Calculated properties

formula	symmetry	system	method	remark	result
BaSr3S4	#123	-	AM05	-	elastic Debye temperature 308.8 K
VMnFeGa	F-43m	-	r2SCAN	doubtful	volume 13.3 Å³ per atom
RuRh8	#139	under biaxial strain of -2% in the (001) plane	GFN1-xTB (tight binding)	-	energy relative to the unstrained cell 11.80 meV/atom; mean in-plane stress, positive in tension -7.083 GPa
Ti2TaNbCu2Al10	#139	-	PBEsol+SOC	-	density of states within about 0.4 eV of the Fermi level 0.669 states/eV per atom